formula	symmetry	case	functional	remark	highest zone-center phonon [cm⁻¹]
CoSn2	I4/mcm	-1.2% uniaxial strain parallel to [100]	PBEsol	without LO-TO splitting	232
Cd6S2Te3Se	P1	in the Hg6S2Te3Se lattice	SevenNet-l3i5+D3(BJ) (machine-learned potential)	without LO-TO splitting	253
CGe2Si2	R3m	-	PET-OMAD-S (machine-learned potential)	without LO-TO splitting	715
RhAg4	I4/m	-2.4% uniaxial strain parallel to [001]	HSE06	without LO-TO splitting	167
BaMg2H6	P4/mmm	-	vdW-DF-C09	without LO-TO splitting	1702
Li5CuO4	C2/m	-1.5% biaxial strain in the (100) plane, other dimensions held	PBEsol	without LO-TO splitting	663
Mg2AsH	R-3m	-	PET-MAD-S 1.6+D3(BJ) (machine-learned potential)	without LO-TO splitting	1825
TiMnRhPb	F-43m	-	vdW-DF3-opt1	without LO-TO splitting	218
NbAu	P4/nmm	-	r²SCAN	without LO-TO splitting	236
Pt4AgTiCu4	Pmmm	-4.5% biaxial strain in the (100) plane	PBEsol	without LO-TO splitting	285
WRu5Al4	P4/mmm	-	HSE06	without LO-TO splitting	358
BaHBrCl	Pm	(001)-plane biaxial strain: +1%	r2SCAN+D4	without LO-TO splitting	4345